Computed values

## Cs2MnBrCl4 (P4/mmm)
r2SCAN+U+rVV10 results
ΔH_f: -1.77 eV atom⁻¹

## orthorhombic barium disilicate
DD-RSH-CAM with spin-orbit coupling results
calculated DD-RSH-CAM minimum direct gap minus fundamental gap: 0.15 eV

## YRhSn (P-62m)
the RPA on formation and cohesion (on PBEsol's orbitals) results
remark: from white Sn
formation energy from exact exchange plus RPA correlation (EXX+RPA): -0.98 eV atom⁻¹

## orthorhombic elemental phosphorus (P) (Imma)
PBE results
density: 3.21 g/cm³
energy relative to competing phases: 88 meV/atom
cohesive energy of the solid: 3.42 eV atom⁻¹
electronic DOS g(E_F): 0.09 per eV per atom
experimental value: P (cubic P4, I-43m): density = 1820 kg/m³ (298 K); P (phase not stated): cohesive energy = 315 kJ/mol (heat of atomization)